Computed values

ordered In0.5Al0.5As0.5Sb0.5 in No. 156, Sn incorporated on the Sb sublattice (Sn_Sb), on 1 of 9 sublattice sites by GGA-PBEsol => density of states within about 0.4 eV of the Fermi level 0.116 states/eV per atom
Ni6GaSi in No. 123, Co incorporated on the Ni sublattice (Co_Ni) (next to 4 Ga and 8 Ni), on 1 of 24 sublattice sites by GGA-PBEsol (remark: doubtful) => density of states within about 0.4 eV of the Fermi level 0.765 states/eV per atom, spin polarisation near the Fermi level -28.62 %
ScRuFe2O6 in No. 146, neutral Fe vacancy (V_Fe) (3-fold site), 40 atoms per supercell by r²SCAN => density of states within about 0.4 eV of the Fermi level 0.259 states/eV per atom, spin polarisation near the Fermi level -73.75 %, net spin moment of the cell 2 μB, largest spin moment on one atom 3.754 μB
Si6C5Ge in No. 1, neutral C vacancy (V_C) (site 1 of 5), 24 atoms per supercell by GGA-PBEsol => density of states within about 0.4 eV of the Fermi level 0.088 states/eV per atom
FeCo3Ni3Ge in P4mm by r²SCAN => density of states within about 0.4 eV of the Fermi level 0.683 states/eV per atom, spin polarisation near the Fermi level -55.22 %, largest spin moment on one atom 2.976 μB
ordered ZrS1.5Te0.5 in No. 156, Cl incorporated on the S sublattice (Cl_S) (site 1 of 3), biaxially strained by +3% in the ordered crystal's own (0001) plane, 1 out of 12 by r²SCAN (remark: doubtful: the average over energy may be far from the value at the Fermi level itself, and can even change the other way) => density of states within about 0.4 eV of the Fermi level 0.397 states/eV per atom
TiSiCSn in No. 156 by revPBE => density of states within about 0.4 eV of the Fermi level 0.753 states/eV per atom, spin polarisation near the Fermi level 25.37 %, largest spin moment on one atom 1.919 μB
NbW2MoS8 in No. 25, neutral interstitial O atom (O_i), 24 atoms per supercell by PBE+D3(BJ) (remark: doubtful) => density of states within about 0.4 eV of the Fermi level 0.268 states/eV per atom
Ta3HfTi4Si8 in No. 25 by r²SCAN => density of states within about 0.4 eV of the Fermi level 0.549 states/eV per atom
antiperovskite Ti3InC in Pm-3m, Ta substituting for Ti, 16.7% Ta by revTPSS => density of states within about 0.4 eV of the Fermi level 0.739 states/eV per atom
Sn2S3Te in P3m1, neutral S vacancy (site 1 of 3), 24-atom cell by PBE+D3 => density of states within about 0.4 eV of the Fermi level 0.284 states/eV per atom
Zr2TaC2N in No. 139, neutral N vacancy (V_N), 30 atoms per supercell by GGA-PBEsol => density of states within about 0.4 eV of the Fermi level 0.272 states/eV per atom